Crystal, System, Theory, Remark, Surface-normal component of the infrared intensity per cell [km/mol]
α-cristobalite SiO2(101) slab bearing 4.9 single silanols (≡Si-OH) per square nanometer of surface, "band of the symmetric Ir-C stretch of CH bonded to two C and Ir (one mode per cell) at the reacting site after the step O-H* + Ir(MeCp)(chd) → O-Ir(chd)* + MeCpH (chd = 1,3-cyclohexadiene), 1.6 nm² cell", r2SCAN+rVV10, not checked against measurements; the product may have lower forms, 3.8